First-principles data

| Compound | Space group | Theory | Bulk modulus [GPa] |
|---|---|---|---|
| Al2NiZr | Cmcm | r²SCAN | 139 |
| CrTcAl2 | Fm-3m | r²SCAN | 161 |